formula	space group	system	method	IP [eV]
stannite Cu2BeSnS4 (001)	-	half a layer of Cu termination above 2 S, from the bulk band edges	r2SCAN	4.68
Ba3(AsO4)2	R-3m	(01-12) surface, ending in O over Ba, from the bulk band edges	HSE06	6.96